Computed values

## tetragonal ZrCuAl<sub>2</sub> [#123], Ga substituting for Al, 1 out of 16
r2SCAN results
length of lattice vector a: 4.043 Å
c lattice constant: 3.966 Å
⟨d⟩ from the doped site to its 12 NNs: 2.852 Å
lattice volume change on a per-atom basis: -0.089 %

## tetragonal Sc<sub>2</sub>TiZn<sub>3</sub> [#123]
PET-MAD-S 1.6 (machine-learned potential) results
G<sub>VRH</sub>: 36.45 GPa
Young's modulus (Voigt–Reuss–Hill average): 95.05 GPa
C<sub>11</sub>: 103.2 GPa
C<sub>12</sub>: 68.15 GPa
C<sub>13</sub>: 68.58 GPa
C<sub>33</sub>: 109.8 GPa

## rhombohedral Ti<sub>16</sub>Ta<sub>4</sub>Al<sub>8</sub>C<sub>11</sub>Cl [#160]
OFR2 results
average DOS within approximately ±0.4 eV of the Fermi level: 0.377 states/eV per atom

## triclinic Cu<sub>10</sub>In<sub>5</sub>B<sub>5</sub>Se<sub>18</sub>Br<sub>2</sub> [#1], two widely spaced dopants
LDA results
remark: doubtful: it includes the strain energy of another functional's geometry
pair interaction energy E<sub>int</sub> (negative values indicate attraction): -0.722 eV